With HSE, we obtain for O on C's site with added H near the interface of nitrided SiO2 on the polar faces of 4H-SiC (interface 1, nitrided SiO2 against the Si face ((0001)) of 4H-SiC, 0.9 Å into the 4H-SiC) (remark: one site in one model; shallow levels aren't counted) a stable charge state in the p-type limit (E_F at the top of the 4H-SiC valence band) of 3 e and a stable charge state at the CBM of 4H-SiC of -1 e.